glassy Zr2Al2O7, reaction Al-O + H2 → Al-H + H-O of one molecule with one Al-O bond, via the lowest-energy TS located among the bonds studied by rev-vdW-DF2 on r2SCAN+rVV10 geometries (remark: barely checked against measurements; a learned potential made the glass; probably about 0.2 eV too low, to judge by coupled cluster on molecules; the search is unsure in glasses with a metal) -> transition-state energy above the molecule's lowest state beside the bond 0.29 eV
Si in Fd-3m, #227, ruthenium replacing silicon at the Frank partial dislocation bordering an inserted extra plane, Burgers vector 1/3⟨111⟩, line along ⟨110⟩, fault plane (111), core structure: 5/7 ring, with every atom fourfold, one defect per 15.4 Å of line by HSE06 on r2SCAN geometries (remark: the same calculation in r2SCAN missed its lab check) -> E_b to the dislocation (E_b > 0 attractive), E_F − E_VBM = 0.19 eV 1.18 eV, E_b to the dislocation (E_b > 0 attractive), E_F − E_VBM = 0.8 eV 1.18 eV
reaction Ru(cymene)(tmm)* → Ru(CH2C(CH)CH2)(cymene)* + H* on Ru(0001) precovered with 7.5 NH per nm², 1.59 nm² cell, cymene: p-cymene, tmm: trimethylenemethane by harmonic transition-state theory on rev-vdW-DF2 (remark: this method missed its lab check on clean surfaces' barriers; the layer has a lower arrangement that the search missed; may be too fast, as any rise to the separated fragments isn't counted) -> log10 of the rate constant of the forward reaction in s⁻¹ at 200 °C 5.1, log10 of the rate constant of the forward reaction in s⁻¹ at 300 °C 6.4, log10 of the rate constant of the forward reaction in s⁻¹ at 400 °C 7.3
monoclinic HfO2 in P2_1/c, #14, (Zr_Hf–Nb_Hf) defect complex, charge 0, spin 1/2, about C1 symmetry, nucleus: Hf with 7 O at 2.04 to 2.24 Å, 3.41 Å from the atom with the most spin by r2SCAN on HSE06 geometries -> Voronoi spin population of the atom 0.008 electrons
SiH3/Pt(111) by r2SCAN+rVV10//rev-vdW-DF2 (remark: the same calculation in rev-vdW-DF2 missed its lab check) -> formation energy referenced to gas-phase SiH4 and H2 -1.43 eV
ordered Hf0.5Zr0.5O2 in Pc, #7, (La_Zr–C_O) defect complex, polar orthorhombic phase, Hf and Zr in alternate (001) planes, charge +1, on the O site with 2 Hf at 2.13 to 2.25 Å and 2 Zr at 2.13 to 2.26 Å, atom: Hf with 6 O at 2.04 to 2.18 Å and 1 C at 2.38 Å, 2.4 Å from the defect by r²SCAN -> ground-state Bader charge of Hf 2.56 e, Bader charge difference Δq of Hf (defective minus pristine crystal) -0.10 e
adsorbate-free Ti(0001) surface, ordered monolayer of the phosphonic acid C18H39O3P (R-PO(OH)2 → RPO3H* + ½ H2, R = octadecyl), coverage 4.49 molecules nm⁻², 1 per surface cell by r2SCAN+rVV10 on rev-vdW-DF2 geometries (remark: not checked against measurements; r2SCAN+rVV10's magnetism here may be an artefact) -> bare-surface work function Φ_0 4.62 eV
HfC in Fm-3m, Si migration by the vacancy mechanism, on C's site, paired with a vacancy of C by optB86b-vdW on r2SCAN geometries (remark: the same calculation in r2SCAN missed its lab check) -> E_a for diffusion at constant c_v 2.97 eV
gas-phase reaction Ru(CH2CHCH2)2(cod) + SiH4 → Ru(CH2CHCH2)(SiH3)(cod) + CH3CHCH2, cod: 1,5-cyclooctadiene by PBE0-D3(BJ)//ωB97X-D3(BJ) (remark: not checked against measurements) -> ΔH of reaction at 298 K 10.2 kJ mol⁻¹
aqueous-phase Si–N bond breaking by HF in silicon nitride modeled by the SiF3-N(SiH3)2 cluster, 1 M etchant, no further explicit water, associative path by PBE0-D3(BJ)/SMD//B3LYP-D4 (remark: this method missed its lab check; ωB97M-V's Si-N barriers are far below those from measured etch rates) -> largest free energy barrier at 25 °C measured from the reactants or any preceding minimum 93.2 kJ mol⁻¹, log₁₀(k_TST/s⁻¹) per bond (25 °C, [etchant] = 1 M) -3.5
an O vacancy in amorphous In-Ga oxide (In:Ga = 1:1), mean over sites by HISS + transition-state theory with r2SCAN prefactors (remark: a learned potential made the glass; not checked against measurements) -> log10 k_hop(100 °C) in s⁻¹, minimum-E_m vacancy jump, vacancy charge +2 2.4
Y,H-codoped polar orthorhombic Hf0.5Zr0.5O2 (Pca2₁) with Y on 6.25% of cation sites and H on 3.12% of anion sites, stress-free cell, one SQS of composition Hf15Zr15Y2O62H2, uniform +P to -P reversal, polar ↔ spacer layers by HSE06 on r2SCAN+rVV10 geometries (remark: not checked against measurements; the band's highest image may be no saddle; may be too low, as this method's own top may lie elsewhere; another path to the same state is lower) -> ferroelectric switching energy barrier 46.4 meV per formula unit
amorphous indium-gallium oxide (2:1 In:Ga), Ga atom (bonded to 4 O; 3.96 Å from the defect) at an O vacancy (charge 0; the missing O was bonded to 4 In; nearest metals In at 1.8 Å, In at 1.9 Å, In at 2.4 Å, In at 2.5 Å and Ga at 3.5 Å) by r²SCAN (remark: such values missed their lab check; a learned potential made the glass) -> ⁷¹Ga quadrupole coupling constant (C_Q) -24.3 MHz, electric-field-gradient (EFG) asymmetry η 0.58
GaN, (V_N–Zn_Ga) defect complex, charge-state-specific ground-state geometry by HSE06 (remark: not checked against measurements) -> lowest principal elastic dipole moment at charge +2 and E_F = E_v (positive sign: defect expands the lattice) 10.0 eV, second-largest principal value of the elastic dipole tensor P_ij at q = +2 with the Fermi level at the valence band edge (positive sign for expansion) 14.9 eV, P_max(q = +2, E_F = E_VBM), largest eigenvalue of the elastic dipole tensor (positive = expansion) 16.6 eV
gaseous SrCp2, name: bis(cyclopentadienyl)strontium by binary-encounter-Bethe (BEB) theory on G0W0 levels//ωB97X-D3(BJ) (remark: not checked against measurements) -> electron-impact TICS at 70 eV 28.4 Å², electron-impact TICS at 100 eV 27.1 Å², electron-impact TICS at 200 eV 20.9 Å², electron-impact TICS at 500 eV 12.0 Å², electron-impact TICS at 1000 eV 7.21 Å²
amorphous mixed oxide of indium, gallium and zinc in the atomic proportions 3:1:1, O atom (bonded to 3 In; 2.67 Å from the defect) at an O vacancy holding one H (charge -1; as H on metal; the missing O was bonded to 4 In; nearest metals In at 2.1 Å, In at 2.1 Å, In at 2.5 Å, In at 2.6 Å and In at 2.8 Å) by r²SCAN (remark: such values missed their lab check; a learned potential made the glass; it may ionize in a larger cell; metals trap two of the electrons, and in HSE06 such forms are almost never as stable as charge +1) -> ¹⁷O quadrupole coupling C_Q (eQV_zz/h) 4.62 MHz, electric-field-gradient (EFG) asymmetry η 0.59